First-principles data

Within HSE06 ΔSCF on r2SCAN+rVV10 geometries, a surface Hf atom (bonded to 4 O and 2 F, and to Cl of the adsorbate; 0.9 Å below the adsorbate-free surface's top heavy atom) beside reacted SiMe3Cl (split into C3H9Si (on O) and Cl (on Hf)) on fluorinated monoclinic HfO2(001), with 7.6 bridging F per nm² (coverage 0.95 per nm²) (remark: its lab check passed, but had no case like this; one of several forms of this termination; the surface is metastable, as it has a lower form; its calibration, in a metal, may not carry over; other products may be lower; less sure for a transition metal in a compound) is found to have a core-level Hf 4f7/2 binding energy (from the vacuum level of the adsorbate-free surface, calibrated to one measured line) of 23.12 eV.

Within r2SCAN ΔSCF on r2SCAN+rVV10 geometries, a Hf atom (in C8H12HfNO2; bonded to N, 2 O and 5 C, and to O of the surface) of the adsorbed product of the step O-Hf(C5H5)(NMe2)2* + HCOOH → O-Hf(C5H5)(NMe2)(O2CH)* + HNMe2 (earlier: HfCp(NMe2)3 binds at O-H and loses NMe2 as HNMe2) on SiO₂(101) (α-cristobalite, single SiOH: 4.9 nm⁻²) (coverage 0.61 per nm²) (remark: its lab check passed, but had no case like this; its calibration, in a metal, may not carry over; the product may have lower forms; less sure for a transition metal in a compound) is found to have a core-level Hf 4f7/2 binding energy (from the vacuum level of the adsorbate-free surface, calibrated to one measured line) of 21.68 eV.